Calculated properties

revTPSS run on MoTaN2 (P-6m2, No. 187) finished: volume = 10.5 Å³ per atom
PET-OMat-S (machine-learned potential) run on FeMgF4 (Cmmm, No. 65) finished: bulk modulus = 93 GPa
PET-MAD-S 1.6 (machine-learned potential) run on Ti3NbSi4 (Pmmm, No. 47) (remark: without LO-TO splitting) finished: highest zone-center phonon = 405 cm⁻¹
GGA-PBE run on CsCl-type AlFe, uniaxial strain ∥ [001]: +2% finished: magnetic moment = 0.37 μB per atom
GGA-PBEsol run on TiWRu2 (P4/mmm) finished: formation energy = -0.27 eV per atom
GGA-PBEsol run on TiNF (F-43m, No. 216) finished: static dielectric constant = 126.2
GGA-PBEsol run on Al2TiLa3O9 (P4/mmm, No. 123) finished: magnetic moment = 0.05 μB per atom
r²SCAN run on PbAl2SrO6 (P4/mmm, No. 123), pressure: 1.5 GPa finished: density of states within about 0.2 eV of the Fermi level = 0.487 states/eV per atom
SevenNet-l3i5 (machine-learned potential) run on ZrOS (P213) finished: lowest optical phonon at the zone centre (negative if imaginary) = 116.2 cm⁻¹
PET-OMAD-S (machine-learned potential) run on ordered Ga0.5In0.5N (P3m1, No. 156) (remark: without LO-TO splitting) finished: highest zone-center phonon = 671 cm⁻¹
GGA-PBEsol run on ordered Ga0.5Sc0.5BN2 (Cm, No. 8) (remark: without LO-TO splitting) finished: highest zone-center phonon = 972 cm⁻¹
GGA-PBEsol run on AlIn5Pt3 (P3m1, No. 156), uniaxial strain ∥ [0001]: -1% finished: mean transverse strain = 0.367 %